Calculated properties

crystal; system; functional; average distance between the defect N and its 2 neighbouring Si atoms in a supercell of 64 lattice sites sampled at a single k-point [Å]; length of the Al–N bond at the defect center in a supercell of 64 lattice sites with single-k-point sampling [Å]
Si; N–Al complex (NSi–AlSi), q = -1, point group Cs; HSE06 at r²SCAN's lattice; 1.801; 1.948